Relaxed structures from a DFT study of an As vacancy near the interface of Al2O3 on Ga-terminated GaAs(001)

They can include metastable forms and reference structures, such as a clean host or a free molecule. Learned potentials proposed many of the starting structures, and made any amorphous part.

A periodic cell (Al56As47Ga56H2O95, charge -1), relaxed in HSE06:
256
Lattice="11.3358 0 0 0 11.3358 0 -0.0466 0.1965 31.2178" pbc="T T T"
O 1.727 4.082 0.231
Ga 8.652 8.698 0.155
Ga 2.562 8.834 0.238
Ga 8.158 2.741 0.264
Ga 5.794 5.487 0.332
Ga 0.113 11.259 0.323
Ga 5.254 0.474 0.479
Ga 2.846 2.901 0.977
As 9.793 4.299 1.389
As 1.239 7.162 1.476
As 7.044 7.269 1.482
As 4.082 10.068 1.708
As 9.865 10.061 1.745
As 1.312 1.342 1.92
As 6.938 1.467 1.876
As 4.346 4.445 1.959
Ga 8.43 5.743 2.929
Ga 11.189 2.97 3.006
Ga 2.664 5.848 3.049
Ga 5.58 8.608 3.007
Ga 11.263 8.535 3.066
Ga 8.409 0.042 3.211
Ga 5.666 2.967 3.347
Ga 2.752 11.351 3.309
As 9.8 1.573 4.509
As 1.289 4.358 4.458
As 9.809 7.128 4.456
As 4.126 7.241 4.465
As 6.948 9.96 4.543
As 4.159 1.516 4.625
As 7.096 4.444 4.577
As 1.28 9.932 4.592
Ga 11.199 0.104 5.925
Ga 5.546 5.816 5.91
Ga 11.223 5.751 5.928
Ga 8.39 8.534 5.93
Ga 5.564 0.077 6.01
Ga 2.684 2.95 5.96
Ga 8.428 2.96 5.995
Ga 2.742 8.584 5.995
As 4.137 4.383 7.322
As 9.787 10.004 7.322
As 1.259 1.515 7.363
As 6.99 1.525 7.369
As 9.827 4.362 7.403
As 1.3 7.168 7.363
As 6.951 7.179 7.385
As 4.114 10.024 7.415
Ga 2.644 0.092 8.823
Ga 8.391 0.08 8.781
Ga 5.538 2.95 8.758
Ga 11.19 2.91 8.831
Ga 2.728 5.772 8.782
Ga 8.373 5.756 8.821
Ga 5.554 8.621 8.823
Ga 11.214 8.611 8.775
As 4.086 1.549 10.143
As 9.779 1.465 10.245
As 6.968 4.305 10.22
As 1.291 4.359 10.167
As 4.102 7.217 10.207
As 9.794 7.216 10.195
As 6.984 10.038 10.209
As 1.205 10.03 10.271
Ga 5.502 0.142 11.548
Ga 2.656 2.926 11.589
Ga 5.574 5.81 11.575
Ga 11.212 5.77 11.588
Ga 8.329 2.824 11.695
Ga 2.656 8.61 11.669
Ga 8.438 8.659 11.669
Ga 11.102 11.406 11.805
As 4.07 4.418 12.892
As 9.856 4.274 12.961
As 6.988 7.221 12.975
As 4.155 10.04 12.96
As 6.829 1.443 13.116
As 1.294 1.538 13.081
As 1.204 7.184 13.09
As 9.58 10.102 13.318
Ga 5.366 2.997 14.34
Ga 8.464 5.762 14.253
Ga 2.85 0.168 14.411
Ga 2.774 5.8 14.403
Ga 5.885 8.955 14.411
Ga 11.224 2.959 14.547
Ga 11.188 8.698 14.542
Ga 7.455 11.046 14.889
As 6.924 4.439 15.551
As 4.259 7.312 15.615
As 1.537 10.01 15.808
As 9.725 1.549 15.863
As 1.459 4.314 15.924
As 9.797 7.008 15.888
As 4.101 1.665 15.955
Ga 6.203 0.646 16.895
Ga 0.079 0.21 16.984
Ga 8.319 3.196 17.033
Ga 5.572 5.843 16.991
Ga 0.269 5.969 17.221
Ga 2.849 8.34 17.282
Ga 2.36 2.652 17.571
O 6.724 7.054 17.95
O 1.132 7.596 17.872
O 7.082 2.087 17.989
Ga 8.564 6.584 17.954
H 4.835 4.915 18.059
O 1.254 1.206 18.2
O 5.218 11.114 18.171
O 8.789 4.599 18.3
O 11.055 10.361 18.418
O 4.198 8.344 18.716
Al 0.081 8.68 18.848
O -0.003 5.067 18.855
O 9.814 7.624 19.001
O 2.769 3.724 19.113
O 1.952 9.87 19.437
Al 5.982 7.695 19.511
Al 0.978 11.344 19.547
Al 5.234 0.319 19.747
Al 7.283 2.276 19.714
Al 9.958 4.08 19.661
Al 1.31 4.688 20.026
Al 3.475 9.32 19.977
O 9.022 2.412 20.079
Al 4.367 3.63 20.063
O 6.281 3.734 20.176
O 6.865 0.605 20.309
O 7.598 6.94 20.259
O 4.423 1.855 20.39
O 0.253 3.155 20.357
O 5.296 6.25 20.398
O 2.052 6.404 20.364
Al 9.118 7.674 20.646
O 6.181 9.204 20.554
O 0.072 8.555 20.682
O 10.857 11.374 20.726
Al 7.031 5.334 20.808
O 8.991 4.924 20.939
O 4.184 10.742 20.894
O 1.847 0.9 21.017
Al 3.674 6.44 21.088
O 8.865 9.378 21.08
Al 9.704 1.27 21.231
Al 7.418 10.435 21.231
O 3.545 4.548 21.342
O 3.77 8.245 21.328
Al 0.73 7.026 21.43
Al 3.488 0.916 21.591
O 0.278 5.3 21.588
Al 10.504 9.861 21.572
Al 0.913 2.242 21.685
O 8.567 0.334 22.151
O 9.911 7.142 22.183
Al 5.134 9.14 22.213
Al 9.98 5.271 22.42
O 10.724 1.902 22.564
O 6.79 5.238 22.57
O 2.1 2.88 22.826
O 6.518 10.293 22.837
O 3.611 6.416 22.991
O 1.14 7.641 23.041
Al 3.122 4.441 23.088
O 6.093 7.824 23.104
O 4.049 0.801 23.276
O 6.699 2.124 23.251
O 10.851 9.761 23.293
O 9.028 3.876 23.365
Al 5.454 6.134 23.426
Al 7.235 3.813 23.536
O 3.796 9.38 23.574
Al 7.704 0.35 23.727
O 4.749 4.313 23.735
Al 10.738 7.581 23.825
Al 2.751 7.865 23.765
Al 9.857 2.469 23.995
O 10.716 5.794 24.043
Al 7.195 8.842 24.126
O 1.553 0.725 24.229
Al 5.341 1.6 24.223
Al 3.127 10.888 24.376
O 8.321 10.182 24.514
Al 0.439 10.713 24.467
Al 1.567 2.616 24.599
O 2.119 4.446 24.606
O 8.8 7.802 24.732
O 8.791 1.387 24.828
O 11.183 3.079 24.961
O 1.822 9.735 24.998
O 6.458 0.484 25.169
O 6.883 4.218 25.202
O 5.341 6.269 25.166
Al 10.909 4.791 25.42
O 4.715 2.6 25.518
Al 5.083 4.42 25.523
O 2.388 7.2 25.475
O 11.083 8.199 25.534
Al 9.547 9.386 25.485
O 6.171 8.958 25.653
O 10.662 10.791 25.821
O 4.031 11.405 25.842
Al 2.29 5.475 26.039
Al 1.395 8.498 26.19
O 9.435 5.146 26.346
Al 5.674 10.539 26.349
Al 7.813 1.153 26.398
O 2.038 2.285 26.364
Al 5.898 7.344 26.395
Al 8.987 7.121 26.516
Al 3.705 1.7 26.576
O 3.775 4.851 26.697
O 0.665 5.232 26.749
Al 7.668 4.577 26.754
O 7.381 6.523 26.884
O 7.946 2.772 27.039
O 8.937 8.943 27.091
O 4.632 7.257 27.613
Al 10.554 11.085 27.552
O 6.705 11.495 27.583
O 2.092 9.039 27.738
O 9.094 0.686 27.794
Al 0.873 2.307 27.76
O 6.049 4.532 27.773
O 4.814 9.867 27.811
O 0.706 0.567 28.028
O 10.685 3.169 27.989
O 9.983 6.937 27.993
Al 10.423 5.19 28.089
O 4.345 1.659 28.193
Al 4.5 5.56 28.283
Al 9.031 2.641 28.423
Al 3.74 8.563 28.382
O 11.025 9.716 28.53
O 8.611 4.519 28.707
Al 9.68 8.562 28.771
Al 4.82 11.313 28.771
Al 1.427 10.363 28.926
O 1.878 2.859 29.095
O 3.013 5.433 29.121
Al 7.699 11.458 29.199
Al 6.939 4.851 29.275
O 3.021 11.3 29.289
Al 3.135 1.726 29.516
O 0.089 5.346 29.586
O 5.671 6.01 29.732
O 8.421 9.845 29.701
Al 1.71 4.591 29.784
O 8.293 1.848 29.869
O 3.502 8.528 30.055
O 6.01 11.454 30.066
H 10.755 0.96 30.399
O 9.777 7.73 30.465
O 1.174 10.164 30.709
O 6.907 4.221 30.907
O 3.931 1.977 31.039
Ga 10.849 6.261 31.145

A periodic cell (Al56As47Ga56H2O95, charge -1), relaxed in HSE06:
256
Lattice="11.3358 0 0 0 11.3358 0 -0.0466 0.1965 31.2178" pbc="T T T"
Ga 8.648 8.687 0.149
O 1.735 4.084 0.212
Ga 2.554 8.819 0.23
Ga 8.149 2.73 0.262
Ga 5.781 5.484 0.336
Ga 0.107 11.245 0.321
Ga 5.242 0.462 0.475
Ga 2.837 2.895 0.971
As 9.789 4.283 1.388
As 1.232 7.147 1.475
As 7.04 7.257 1.486
As 9.86 10.044 1.745
As 4.074 10.051 1.706
As 1.305 1.332 1.917
As 6.931 1.448 1.874
As 4.339 4.429 1.965
Ga 8.423 5.724 2.932
Ga 11.178 2.95 3.013
Ga 5.571 8.589 3.012
Ga 2.654 5.829 3.056
Ga 11.254 8.514 3.07
Ga 8.399 0.02 3.213
Ga 2.742 11.334 3.308
Ga 5.658 2.944 3.351
As 9.792 1.547 4.517
As 1.28 4.335 4.467
As 9.802 7.104 4.463
As 4.118 7.219 4.475
As 4.151 1.49 4.631
As 7.09 4.42 4.581
As 1.273 9.912 4.595
As 6.941 9.936 4.551
Ga 11.191 0.075 5.937
Ga 11.212 5.723 5.941
Ga 5.537 5.785 5.92
Ga 8.38 8.503 5.942
Ga 5.554 0.049 6.021
Ga 2.674 2.922 5.971
Ga 8.417 2.932 6.005
Ga 2.73 8.562 6.004
As 4.13 4.349 7.336
As 9.777 9.972 7.334
As 1.252 1.484 7.378
As 6.98 1.495 7.381
As 9.819 4.329 7.416
As 1.29 7.141 7.374
As 6.944 7.141 7.401
As 4.105 9.994 7.43
Ga 2.638 0.063 8.844
Ga 5.524 2.91 8.78
Ga 11.178 2.875 8.85
Ga 2.718 5.741 8.792
Ga 8.361 5.711 8.844
Ga 5.541 8.581 8.837
Ga 11.197 8.574 8.792
Ga 8.378 11.382 8.794
As 4.079 1.514 10.18
As 1.285 4.327 10.179
As 4.097 7.17 10.227
As 9.778 7.175 10.216
As 6.971 10.001 10.22
As 9.768 1.423 10.264
As 6.959 4.25 10.252
As 1.196 9.995 10.282
Ga 5.497 0.092 11.581
Ga 2.648 2.909 11.619
Ga 11.205 5.729 11.604
Ga 5.559 5.751 11.605
Ga 8.314 2.756 11.737
Ga 2.639 8.567 11.676
Ga 8.422 8.627 11.685
Ga 11.089 11.359 11.824
As 9.844 4.226 12.972
As 4.066 4.379 12.953
As 6.967 7.183 12.993
As 4.13 9.994 12.981
As 1.279 1.511 13.091
As 1.204 7.141 13.103
As 6.82 1.356 13.186
As 9.548 10.068 13.329
Ga 8.457 5.723 14.254
Ga 2.829 0.144 14.421
Ga 5.362 2.924 14.384
Ga 2.791 5.811 14.456
Ga 11.187 8.688 14.511
Ga 5.756 8.804 14.452
Ga 11.198 2.913 14.571
Ga 7.28 10.862 14.965
As 6.918 4.402 15.552
As 4.134 7.335 15.82
As 1.496 10.006 15.788
As 9.701 1.474 15.88
As 1.458 4.272 15.909
As 9.843 6.95 15.869
As 4.093 1.601 16.012
Ga 0.115 0.229 17.006
Ga 6.114 0.52 17.045
Ga 8.317 3.132 17.01
Ga 5.552 5.777 17.009
Ga 0.338 5.935 17.239
Ga 2.394 2.688 17.592
Ga 2.723 8.585 17.567
Ga 8.596 6.447 17.864
O 1.027 7.631 17.884
O 7.05 2.052 18.006
H 4.931 4.711 18.047
O 6.78 6.847 18.035
O 1.299 1.208 18.204
O 8.877 4.517 18.288
O 11.234 10.292 18.445
O 5.057 11.132 18.487
O 4.455 8.289 18.63
Al 11.19 8.575 18.817
O 0.078 5.115 18.906
O 2.824 3.867 19.012
O 9.657 7.578 19.046
O 2.469 9.972 19.125
Al 5.92 7.551 19.512
Al 1.2 11.234 19.486
Al 10.098 4.065 19.645
Al 7.404 2.354 19.689
Al 4.14 9.653 19.721
Al 5.229 0.716 19.908
Al 4.412 4.048 20.021
O 9.136 2.425 20.054
Al 1.457 4.755 20.107
O 6.446 3.794 20.18
O 6.914 0.74 20.336
O 5.026 6.025 20.27
O 1.976 6.601 20.3
O 0.344 3.202 20.363
O 6.148 9.274 20.449
O 4.411 2.18 20.531
O 7.419 6.928 20.467
O 0.098 8.642 20.615
Al 8.969 7.672 20.69
O 10.925 11.372 20.695
O 9.091 4.947 20.923
Al 7.256 5.227 20.881
O 1.912 0.857 20.982
Al 3.557 6.683 21.04
O 8.832 9.4 21.047
O 4.344 10.991 21.04
O 3.905 8.431 21.147
Al 9.76 1.246 21.199
Al 7.388 10.486 21.177
O 3.159 4.641 21.27
Al 0.681 7.106 21.407
Al 10.49 9.884 21.535
Al 0.943 2.19 21.629
O 0.352 5.345 21.64
Al 3.491 1.125 21.694
O 8.608 0.338 22.131
O 9.94 7.174 22.136
Al 5.107 9.244 22.21
Al 10.064 5.289 22.425
O 10.76 1.9 22.537
O 6.811 5.238 22.59
O 2.156 2.777 22.804
O 6.54 10.336 22.811
O 3.601 6.569 22.913
Al 3.014 4.466 23.021
O 1.118 7.702 23.027
O 6.094 7.878 23.052
O 6.715 2.143 23.255
O 9.06 3.884 23.346
Al 5.421 6.194 23.345
O 10.82 9.752 23.272
O 4.043 0.855 23.362
Al 7.274 3.819 23.55
O 4.662 4.391 23.623
O 3.788 9.422 23.562
Al 7.718 0.358 23.701
Al 10.731 7.631 23.815
Al 2.714 7.938 23.785
Al 9.877 2.456 23.961
O 10.704 5.837 24.052
Al 7.19 8.862 24.102
O 1.534 0.702 24.242
Al 5.368 1.617 24.242
Al 3.125 10.915 24.388
O 8.313 10.197 24.515
Al 0.427 10.682 24.453
Al 1.565 2.587 24.581
O 2.067 4.449 24.554
O 8.793 7.816 24.709
O 8.8 1.396 24.807
O 11.184 3.078 24.937
O 1.824 9.707 24.978
O 5.321 6.298 25.094
O 6.466 0.496 25.171
O 6.833 4.224 25.186
Al 5.026 4.461 25.41
Al 10.886 4.789 25.405
O 4.693 2.645 25.481
O 2.363 7.199 25.465
O 11.069 8.219 25.534
Al 9.527 9.392 25.491
O 6.158 8.969 25.627
O 10.655 10.789 25.812
O 4.028 11.416 25.869
Al 2.264 5.471 26.006
Al 1.379 8.494 26.198
O 2.039 2.298 26.349
O 9.407 5.136 26.329
Al 5.671 10.543 26.348
Al 7.82 1.151 26.386
Al 5.876 7.348 26.351
Al 8.966 7.112 26.497
Al 3.715 1.732 26.567
O 3.771 4.872 26.639
Al 7.623 4.574 26.743
O 0.647 5.224 26.729
O 7.354 6.517 26.841
O 7.934 2.775 27.022
O 8.912 8.932 27.085
Al 10.554 11.089 27.542
O 4.63 7.253 27.589
O 6.7 11.497 27.581
Al 0.868 2.308 27.745
O 2.093 9.04 27.732
O 9.091 0.688 27.777
O 6.046 4.531 27.794
O 4.821 9.86 27.812
O 0.705 0.567 28.015
O 10.675 3.166 27.974
O 9.965 6.929 27.974
Al 10.404 5.182 28.08
O 4.346 1.673 28.187
Al 4.505 5.552 28.256
Al 9.018 2.645 28.412
Al 3.744 8.557 28.374
O 11.018 9.711 28.512
O 8.606 4.517 28.71
Al 9.67 8.557 28.759
Al 4.818 11.319 28.756
Al 1.426 10.362 28.917
O 1.87 2.854 29.083
O 3.009 5.415 29.077
Al 7.689 11.455 29.196
Al 6.935 4.854 29.288
O 3.02 11.301 29.273
Al 3.132 1.727 29.507
O 0.084 5.344 29.571
O 5.662 6.014 29.737
O 8.417 9.843 29.696
Al 1.708 4.589 29.764
O 8.284 1.845 29.858
O 3.491 8.511 30.046
O 6 11.452 30.06
H 10.746 0.942 30.395
O 9.77 7.721 30.452
O 1.172 10.156 30.698
O 6.9 4.217 30.915
O 3.92 1.967 31.036
Ga 10.843 6.25 31.138

A periodic cell (Al56As47Ga56H2O95, charge -2, net moment 1 μB), relaxed in HSE06:
256
Lattice="11.3358 0 0 0 11.3358 0 -0.0466 0.1965 31.2178" pbc="T T T"
Ga 8.662 8.697 0.146
O 1.734 4.082 0.223
Ga 2.568 8.824 0.217
Ga 8.159 2.746 0.253
Ga 5.797 5.497 0.32
Ga 0.128 11.251 0.312
Ga 5.257 0.468 0.475
Ga 2.852 2.9 0.971
As 9.809 4.289 1.375
As 1.254 7.15 1.461
As 7.064 7.26 1.479
As 4.096 10.048 1.694
As 9.889 10.047 1.734
As 1.33 1.328 1.914
As 6.955 1.454 1.864
As 4.364 4.434 1.949
Ga 8.452 5.728 2.922
Ga 11.203 2.952 2.998
Ga 2.682 5.833 3.038
Ga 5.6 8.592 3.002
Ga 11.286 8.517 3.057
Ga 8.434 0.029 3.196
Ga 5.686 2.951 3.337
Ga 2.774 11.332 3.3
As 1.315 4.333 4.443
As 9.84 7.105 4.445
As 9.829 1.544 4.504
As 4.153 7.213 4.456
As 6.985 9.94 4.526
As 4.19 1.49 4.614
As 7.125 4.418 4.568
As 1.311 9.905 4.583
Ga 11.237 0.073 5.926
Ga 2.713 2.923 5.949
Ga 11.252 5.721 5.919
Ga 5.576 5.785 5.907
Ga 8.428 8.514 5.921
Ga 5.607 0.051 5.997
Ga 8.456 2.927 5.991
Ga 2.773 8.554 5.99
As 4.17 4.342 7.318
As 9.831 9.968 7.324
As 1.31 1.478 7.355
As 7.026 1.49 7.368
As 9.868 4.321 7.387
As 1.336 7.126 7.354
As 6.992 7.15 7.365
As 4.172 9.981 7.392
Ga 5.566 2.902 8.769
Ga 11.231 2.867 8.823
Ga 2.763 5.73 8.783
Ga 8.407 5.716 8.798
Ga 5.605 8.582 8.821
Ga 11.256 8.562 8.782
Ga 2.725 11.39 8.803
Ga 8.44 11.385 8.788
As 9.826 1.441 10.24
As 4.159 1.472 10.173
As 1.345 4.298 10.164
As 6.996 4.28 10.198
As 9.827 7.148 10.184
As 4.159 7.164 10.199
As 1.309 9.974 10.229
As 7.032 9.995 10.205
Ga 5.639 0.119 11.632
Ga 2.712 2.855 11.596
Ga 5.595 5.742 11.597
Ga 11.258 5.711 11.581
Ga 8.315 2.779 11.688
Ga 2.749 8.572 11.674
Ga 8.489 8.62 11.664
Ga 11.195 11.33 11.733
As 9.868 4.23 12.936
As 4.123 4.309 12.936
As 1.301 7.107 13.041
As 6.999 7.182 12.981
As 4.239 9.996 13.007
As 1.331 1.475 13.065
As 7.029 1.338 13.195
As 9.718 10.053 13.207
Ga 8.484 5.717 14.251
Ga 2.881 0.122 14.435
Ga 5.516 2.905 14.371
Ga 2.713 5.621 14.443
Ga 11.151 2.823 14.52
Ga 5.64 8.604 14.515
Ga 11.267 8.618 14.487
As 7.025 4.372 15.604
As 9.712 1.208 15.665
As 9.866 7.018 15.802
As 4.091 7.075 15.773
As 1.572 9.958 15.806
As 1.291 4.253 15.933
As 4.087 1.671 15.964
Ga 6.935 9.806 16.252
Ga 8.324 2.784 16.871
Ga 0.153 0.225 16.983
Ga 5.69 5.778 17.062
Ga 5.839 0.449 17.201
Ga 0.169 5.965 17.313
Ga 8.306 8.075 17.401
Ga 2.769 8.383 17.427
Ga 2.356 2.715 17.59
O 6.948 1.853 17.924
O 1.004 7.633 17.885
O 6.691 7.14 17.963
H 5.022 4.757 18.092
O 1.262 1.265 18.204
O 8.752 3.657 18.449
O 11.153 10.416 18.448
O 4.301 8.418 18.603
O 4.76 11.225 18.668
Al 11.264 8.71 18.82
O 11.278 5.079 18.93
O 9.591 7.932 18.884
O 2.818 3.873 19.009
O 2.235 10.03 19.326
Al 7.565 2.487 19.488
Al 5.857 7.65 19.525
Al 1.099 11.337 19.556
Al 10.04 3.889 19.685
Al 3.912 9.763 19.727
Al 4.409 4.018 20.047
Al 5.262 0.747 20.063
O 6.406 3.812 20.102
Al 1.398 4.747 20.105
O 4.99 6.113 20.239
O 6.962 0.729 20.314
O 1.914 6.579 20.293
O 9.116 2.355 20.374
O 0.337 3.182 20.377
O 7.403 6.949 20.399
O 6.122 9.295 20.461
O 4.4 2.2 20.65
Al 8.96 7.693 20.556
O 0.054 8.611 20.617
Al 7.234 5.25 20.803
O 10.916 11.323 20.794
O 9.062 4.948 20.865
O 1.872 0.928 21.03
Al 3.508 6.702 21.016
O 3.835 8.456 21.133
O 8.794 9.378 21.089
Al 7.377 10.493 21.187
O 4.322 10.994 21.172
O 3.158 4.656 21.267
Al 9.745 1.151 21.369
Al 0.62 7.08 21.416
Al 10.453 9.816 21.57
Al 0.912 2.234 21.694
O 0.343 5.304 21.671
Al 3.441 1.151 21.759
O 9.932 7.158 22.058
O 8.591 0.246 22.241
Al 5.042 9.306 22.171
Al 10.017 5.288 22.384
O 6.772 5.24 22.531
O 10.778 1.86 22.646
O 2.138 2.815 22.846
O 6.5 10.339 22.84
O 3.562 6.569 22.903
Al 2.988 4.51 23.021
O 1.081 7.698 23.029
O 6.036 7.899 23.032
O 6.691 2.142 23.261
O 9.037 3.887 23.327
Al 5.401 6.213 23.31
O 10.765 9.706 23.323
O 3.994 0.89 23.43
Al 7.246 3.828 23.499
O 4.636 4.395 23.622
O 3.736 9.439 23.572
Al 7.667 0.366 23.745
Al 10.678 7.646 23.808
Al 2.684 7.944 23.766
Al 9.848 2.485 24.007
O 10.647 5.852 24.03
Al 7.124 8.905 24.066
O 1.502 0.718 24.273
Al 5.341 1.657 24.253
Al 3.089 10.925 24.421
Al 0.391 10.698 24.458
Al 1.542 2.612 24.602
O 2.037 4.488 24.566
O 8.24 10.218 24.588
O 8.787 7.837 24.68
O 8.765 1.419 24.84
O 11.164 3.109 24.973
O 1.777 9.727 25.001
O 5.312 6.307 25.07
O 6.419 0.528 25.198
O 6.825 4.232 25.154
Al 5.014 4.482 25.395
Al 10.891 4.832 25.392
O 4.684 2.671 25.509
O 2.354 7.221 25.463
Al 9.494 9.4 25.482
O 11.036 8.194 25.561
O 6.114 8.979 25.616
O 10.62 10.796 25.814
O 3.992 11.418 25.912
Al 2.259 5.5 26.009
Al 1.35 8.496 26.2
O 9.407 5.146 26.328
Al 5.867 7.355 26.327
Al 5.647 10.551 26.346
Al 7.792 1.171 26.401
O 2.032 2.323 26.365
Al 8.976 7.124 26.481
Al 3.705 1.746 26.58
O 3.767 4.899 26.64
Al 7.615 4.592 26.704
O 0.639 5.263 26.736
O 7.354 6.528 26.807
O 7.924 2.798 27.035
O 8.897 8.934 27.087
Al 10.535 11.094 27.541
O 6.678 0.177 27.597
O 4.63 7.26 27.581
O 2.087 9.039 27.734
O 9.072 0.694 27.789
Al 0.861 2.311 27.754
O 6.059 4.552 27.785
O 4.827 9.864 27.825
O 0.692 0.57 28.009
O 10.677 3.175 27.982
O 9.951 6.933 27.98
Al 10.41 5.194 28.077
O 4.349 1.696 28.198
Al 4.518 5.562 28.251
Al 9.016 2.671 28.418
Al 3.745 8.565 28.368
O 11.011 9.717 28.508
O 8.63 4.53 28.734
Al 4.838 11.338 28.745
Al 9.664 8.56 28.75
Al 1.425 10.369 28.902
O 1.863 2.848 29.098
O 3.047 5.386 29.109
Al 7.696 11.467 29.197
Al 6.955 4.872 29.276
O 3.024 11.307 29.261
Al 3.134 1.728 29.512
O 0.105 5.358 29.565
O 5.69 6.041 29.726
O 8.42 9.852 29.7
Al 1.719 4.585 29.772
O 8.293 1.857 29.862
O 3.502 8.495 30.041
O 6.009 11.464 30.063
H 10.766 0.959 30.395
O 9.781 7.73 30.45
O 1.183 10.158 30.686
O 6.904 4.225 30.902
O 3.927 1.967 31.039
Ga 10.857 6.26 31.127
